## anatase TiO2 (No. 141), migration of the Ru interstitial, path: the lowest for long-range travel, charge +4
DFT (r2SCAN) results
remark: a rival form or path lies close; the supercell may bias an open shell's anisotropy; not checked against measurements
lowest principal component of the activation elastic dipole tensor, transition state minus the orientation average of the ground state (positive if the crystal expands): -10.5 eV
middle eigenvalue of ΔP = P_saddle − ⟨P_ground state⟩, with ⟨ ⟩ the average over orientations (positive for lattice expansion): -3.6 eV
ΔP_max, largest principal elastic dipole of the transition state after subtracting the orientation-averaged ground-state dipole (positive for dilatation of the crystal): 3.0 eV

## zinc-blende GaP (F-43m), Pd migration by the interstitial mechanism, path: the lowest for long-range travel, charge 0
hybrid DFT (HSE06) results
remark: not checked against measurements
lowest principal component of the activation elastic dipole tensor, transition state minus the orientation average of the ground state (positive if the crystal expands): 0.0 eV
middle eigenvalue of ΔP = P_saddle − ⟨P_ground state⟩, with ⟨ ⟩ the average over orientations (positive for lattice expansion): 1.7 eV
ΔP_max, largest principal elastic dipole of the transition state after subtracting the orientation-averaged ground-state dipole (positive for dilatation of the crystal): 2.8 eV